Computed values

gaseous SnMe(vinyl)⁺, doublet, cation of: methyl(vinyl)tin / ωB97X-D3(BJ) / Hirshfeld partial charge on tin 0.82 e / Hirshfeld fragment charge of the CH3 ligand 0.08 e / Hirshfeld (stockholder) charge on the ethenyl ligand 0.10 e / Hirshfeld spin on Sn 0.65 / sum of Hirshfeld atomic spin populations over the methyl ligand 0.19 / Hirshfeld spin population on the ethenyl ligand 0.16
gaseous SnMe3(GeH3)⁻, doublet, anion of: (germyl)trimethyltin / ωB97X-D3(BJ) (remark: the ion is at best metastable) / Hirshfeld partial charge on tin 0.21 e / least positive methyl ligand charge (Hirshfeld) -0.28 e / most positive net charge on a single CH3 ligand from Hirshfeld population analysis -0.24 e / Hirshfeld charge on the germyl ligand -0.45 e / Hirshfeld spin on Sn 0.40 / minimum stockholder (Hirshfeld) spin population summed over the atoms of one methyl ligand 0.01